First-principles data

Crystal & Case & Theory & Remark & E$_{B}$(N 1s) (adsorbate-free surface E$_{vac}$ = 0, calibrated to one experimental line) [eV] \\
\hline
bare, unpassivated (001) surface of the monoclinic polymorph of HfO$_{2}$ & N atom (in C3H10NSi; bonded to H and Si, and to 2 Hf of the surface) of reacted SiMe3(NHSiMe3) (split into C3H10NSi (on Hf) and C3H9Si (on O)), surface concentration Γ = 0.95 nm⁻² & HSE06 ΔSCF on r2SCAN+rVV10 geometries & its lab check passed, but had no case like this; the surface is metastable, as it has a lower form; other products may be lower & 402.81 \\
amorphous SiO$_{2}$ with 4.1 F atoms/nm² & N atom (bonded to 2 C and Hf, and to Si of the surface) of intact adsorbed Hf(NEtMe)4, surface concentration Γ = 0.69 nm⁻² & HSE06 ΔSCF on r2SCAN+rVV10 geometries & its lab check passed, but had no case like this; one small patch, and a learned potential made the glass; the surface is metastable, as it has a lower form & 404.89 \\